## HfO2/SiO2 on Si(001) (model 2), mean line of the regular Hf atoms inside the amorphous HfO2 in a stack
r2SCAN ΔSCF on HSE06 geometries results
remark: one small model of the interface
difference of the Hf 4f binding energy from that of gaseous HfF4 (the solid's counted from the valence band maximum of Si, and the gas's from the vacuum level): -8.24 eV

## HfO2 (monoclinic, (001) orientation) between TiN(111) electrode layers, Hf atom (bonded to 5 O at 2.02 to 2.40 Å; 2.6 Å into the monoclinic HfO2(001) from the electrode's outer plane) in a stack
r2SCAN ΔSCF results
remark: atoms' shifts narrowly missed their lab check; one small model of the interface; a final state screened by an electron from the metal, up to 1 eV under the poorly screened one; the oxide's binding energies are probably too high
Hf 4f binding energy relative to gas-phase HfF4 (solid referenced to the Fermi level, gas to the vacuum level): -9.23 eV

## monoclinic HfO2(010) between Mo(110) electrodes, Hf atom (bonded to 5 O at 2.05 to 2.30 Å and 2 Mo at 3.13 to 3.42 Å; 2.8 Å into the monoclinic HfO2(010) from the electrode's outer plane) in a stack
LAK ΔSCF on r2SCAN geometries results
remark: atoms' shifts narrowly missed their lab check; one small model of the interface; a final state screened by an electron from the metal, up to 1 eV under the poorly screened one; the oxide's binding energies are probably too high
Hf 4f binding energy relative to gas-phase HfF4 (solid referenced to the Fermi level, gas to the vacuum level): -9.04 eV

## monoclinic HfO2(010) between Pt(111) electrodes, Hf atom (bonded to 4 O at 1.97 to 2.12 Å and 2 Pt at 2.67 to 3.29 Å; 2.7 Å into the monoclinic HfO2(010) from the electrode's outer plane) in a stack
r2SCAN ΔSCF results
remark: atoms' shifts narrowly missed their lab check; one small model of the interface; the oxide's binding energies are probably too high
Hf 4f binding energy relative to gas-phase HfF4 (solid referenced to the Fermi level, gas to the vacuum level): -9.17 eV

## Ti3AlC(001)/monoclinic HfO2(001)/Ti3AlC(001), Hf atom (bonded to 5 O at 2.03 to 2.35 Å and 1 Al at 3.03 Å; bonded to the added O; 2.6 Å into the monoclinic HfO2(001) from the electrode's outer plane) at interstitial O (2.1 Å into the monoclinic HfO2(001) from the electrode's outer plane) in a stack
LAK ΔSCF on r2SCAN geometries results
remark: atoms' shifts narrowly missed their lab check; one small model of the interface; includes a wider rearrangement of the stack; the stack's own moments are left out; a final state screened by an electron from the metal, up to 1 eV under the poorly screened one; the oxide's binding energies are probably too high
Hf 4f binding energy relative to gas-phase HfF4 (solid referenced to the Fermi level, gas to the vacuum level): -8.80 eV

## a-HfO2 between two TaN(001) contacts (4.8 extra O/nm²), Hf atom (bonded to 6 O at 2.06 to 2.33 Å and 1 N at 2.23 Å; 2.4 Å into the amorphous HfO2 from the electrode's outer plane) in a stack
PBEsol ΔSCF on r2SCAN geometries results
remark: atoms' shifts narrowly missed their lab check; one small model of the interface; the stack has a lower, rebuilt form; the oxide's binding energies are probably too high
Hf 4f binding energy relative to gas-phase HfF4 (solid referenced to the Fermi level, gas to the vacuum level): -8.60 eV

## HfO2 (amorphous) on WS2 (monolayer), mean line of the regular Hf atoms inside the amorphous HfO2 in a stack
PBEsol ΔSCF on HSE06+D3(BJ) geometries results
remark: one small model of the interface
difference of the Hf 4f binding energy from that of gaseous HfF4 (the solid's counted from the valence band maximum of monolayer WS2, and the gas's from the vacuum level): -9.82 eV

## amorphous HfO2 MIM capacitor with Ru(0001) electrodes, Hf atom (bonded to 5 O at 2.03 to 2.15 Å and 3 Ru at 3.05 to 3.57 Å; 2.8 Å into the amorphous HfO2 from the electrode's outer plane) in a stack
PBEsol ΔSCF on r2SCAN geometries results
remark: atoms' shifts narrowly missed their lab check; one small model of the interface; the stack has a lower, rebuilt form; a final state screened by an electron from the metal, up to 1 eV under the poorly screened one; the oxide's binding energies are probably too high
Hf 4f binding energy relative to gas-phase HfF4 (solid referenced to the Fermi level, gas to the vacuum level): -9.08 eV

## amorphous HfO2 on amorphous SiO2, mean line of the regular Hf atoms inside the amorphous HfO2 in a stack
HSE06 ΔSCF results
remark: one small model of the interface
ΔEB(Hf 4f) relative to HfF4(g) (solid from E_VBM of a-HfO2, gas from E_vac): -11.50 eV

## orthorhombic Hf0.5Zr0.5O2(100) slab supported on non-crystalline Al2O3, mean line of the regular Hf atoms inside the orthorhombic Hf0.5Zr0.5O2 in a stack
PBEsol ΔSCF on HSE06 geometries results
remark: one small model of the interface; the alloy is an ordered stand-in
difference of the Hf 4f binding energy from that of gaseous HfF4 (the solid's counted from the valence band maximum of orthorhombic Hf0.5Zr0.5O2, and the gas's from the vacuum level): -10.56 eV

## amorphous HfO2 between W(110) electrodes, Hf atom (bonded to 4 O at 1.95 to 2.21 Å and 2 W at 2.87 to 3.38 Å; 2.7 Å into the amorphous HfO2 from the electrode's outer plane) in a stack
LAK ΔSCF on r2SCAN geometries results
remark: atoms' shifts narrowly missed their lab check; one small model of the interface; the stack has a lower, rebuilt form; a final state screened by an electron from the metal, up to 1 eV under the poorly screened one; the oxide's binding energies are probably too high
Hf 4f binding energy relative to gas-phase HfF4 (solid referenced to the Fermi level, gas to the vacuum level): -9.58 eV

## HfO2-on-silicon system with (001) substrate orientation, mean line of the regular Hf atoms inside the amorphous HfO2 in a stack
r2SCAN ΔSCF on HSE06 geometries results
remark: one small model of the interface
difference of the Hf 4f binding energy from that of gaseous HfF4 (the solid's counted from the valence band maximum of Si, and the gas's from the vacuum level): -8.69 eV

## orthorhombic Hf0.5Zr0.5O2 MIM structure (W(001) electrodes, O excess of 6.0 atoms/nm²), Hf atom (bonded to 7 O at 2.04 to 2.40 Å; 3.0 Å into the orthorhombic Hf0.5Zr0.5O2 from the electrode's outer plane that the polarization points away from) in a stack
r2SCAN ΔSCF results
remark: atoms' shifts narrowly missed their lab check; one small model of the interface; the stack has a lower, rebuilt form; the oxide's binding energies are probably too high
Hf 4f binding energy relative to gas-phase HfF4 (solid referenced to the Fermi level, gas to the vacuum level): -8.70 eV

## amorphous HfO2 film on amorphous InGaZnO4, mean line of the regular Hf atoms inside the amorphous HfO2 in a stack
HSE06 ΔSCF results
remark: one small model of the interface
ΔEB(Hf 4f) relative to HfF4(g) (solid from E_VBM of a-InGaZnO4, gas from E_vac): -11.81 eV

## monoclinic HfO2(001) between TaC(001) electrodes, Hf atom (bonded to 4 O at 1.93 to 2.28 Å and 1 C at 2.38 Å; 2.5 Å into the monoclinic HfO2(001) from the electrode's outer plane) in a stack
r2SCAN ΔSCF results
remark: atoms' shifts narrowly missed their lab check; one small model of the interface; a final state screened by an electron from the metal, up to 1 eV under the poorly screened one; the oxide's binding energies are probably too high
Hf 4f binding energy relative to gas-phase HfF4 (solid referenced to the Fermi level, gas to the vacuum level): -8.75 eV